- CdSnSi2O7 (C2): MACE-MPA-0 (machine-learned potential) lowest optical-branch frequency at the BZ center (negative for an imaginary mode) 46.73 cm-1
- HfTaN2 (P-6m2), uniaxially strained by +1.5% along [0001]: PBEsol lowest optical-branch frequency at the BZ center (negative for an imaginary mode) 113.4 cm-1
- SrMn3V4O12 (Im-3): MACE-MPA-0 (machine-learned potential) lowest optical-branch frequency at the BZ center (negative for an imaginary mode) -269.1 cm-1
- YScBi2O6 (R3): MACE-MPA-0 (machine-learned potential) lowest optical-branch frequency at the BZ center (negative for an imaginary mode) 92.22 cm-1
- TiWO5 (I4mm): PBE lowest optical-branch frequency at the BZ center (negative for an imaginary mode) -178.7 cm-1
- HfWN2 (P-6m2): SevenNet-0 (machine-learned potential) lowest optical-branch frequency at the BZ center (negative for an imaginary mode) 77.99 cm-1
- Li6O2ClBr (P4/mmm), +2% biaxial strain in the (001) plane: MACE-MPA-0 (machine-learned potential) lowest optical-branch frequency at the BZ center (negative for an imaginary mode) 85.86 cm-1
- full-Heusler NbFe2Al (Fm-3m), (001) biaxial strain, ε = +0.75%: PBE lowest optical-branch frequency at the BZ center (negative for an imaginary mode) 222.3 cm-1
- SnSi4Ge5 (I-4m2): PET-OMat-S (machine-learned potential) lowest optical-branch frequency at the BZ center (negative for an imaginary mode) 53.44 cm-1
- MgInAlO4 (R3m): PBE lowest optical-branch frequency at the BZ center (negative for an imaginary mode) 117.0 cm-1
- chalcopyrite CuInSe2 (I-42d), +1.5% biaxial strain in the (001) plane: PET-OMat-S+D3(BJ) (machine-learned potential) lowest optical-branch frequency at the BZ center (negative for an imaginary mode) 48.42 cm-1
- Mn2SeTe (P-4m2), at the lattice parameters of Cd2SeTe: PBEsol lowest optical-branch frequency at the BZ center (negative for an imaginary mode) 69.59 cm-1
- Ga3PAsSb (P3m1): PBE lowest optical-branch frequency at the BZ center (negative for an imaginary mode) 43.69 cm-1
- CsHf2P2 (I4/mmm): PBE lowest optical-branch frequency at the BZ center (negative for an imaginary mode) 33.63 cm-1
- InS (I4/mcm): PBEsol lowest optical-branch frequency at the BZ center (negative for an imaginary mode) -43.93 cm-1
- vacancy-ordered double perovskite cesium hexachlorostannate (Fm-3m), under uniaxial strain of +2.4% in the [001] direction, other dimensions fixed: PBEsol lowest optical-branch frequency at the BZ center (negative for an imaginary mode) 41.78 cm-1, average high-frequency dielectric constant 2.915, mean long-wavelength refractive index 1.707 [observed: unstrained Cs2SnCl6 (cubic, Fm-3m): refractive index 1.672 (at 589 nm)]
- GaZn (P4/mmm), on the lattice of AgZn: LDA lowest optical-branch frequency at the BZ center (negative for an imaginary mode) 144.0 cm-1
- Pt3Cd3In2 (Pmm2): MACE-MPA-0 (machine-learned potential) lowest optical-branch frequency at the BZ center (negative for an imaginary mode) 11.95 cm-1
- SiGe (P-3m1), +4.5% biaxial strain in the (0001) plane, other dimensions held: GFN1-xTB (tight binding) lowest optical-branch frequency at the BZ center (negative for an imaginary mode) 41.61 cm-1
- zirconium titanate (P-4m2), at p = 6 GPa: PBEsol lowest optical-branch frequency at the BZ center (negative for an imaginary mode) -137.5 cm-1
- Sc2InAlN4 (P2/m): PBEsol lowest optical-branch frequency at the BZ center (negative for an imaginary mode) 147.8 cm-1
- Mg2GeO4 (P-3m1): rigid-ion Morse (force field) lowest optical-branch frequency at the BZ center (negative for an imaginary mode) 47.70 cm-1
- WRe7 (Pmmm): PET-OMat-S (machine-learned potential) lowest optical-branch frequency at the BZ center (negative for an imaginary mode) 44.38 cm-1
- RbCdSb (P4/nmm), +2.4% biaxial strain parallel to (001), zero out-of-plane strain: PBEsol lowest optical-branch frequency at the BZ center (negative for an imaginary mode) 40.43 cm-1